formula; symmetry; functional; result
NiCoF6; P21/c; r2SCAN+U; "largest site-resolved magnetic moment 1.70 μ_B; μ_0M_s 0.39 T; FM stabilisation energy against the most favourable competing order 9 meV per magnetic atom"
NaBiS2; C2/c; rev-vdW-DF2; total magnetic moment per atom 0.00 μB per atom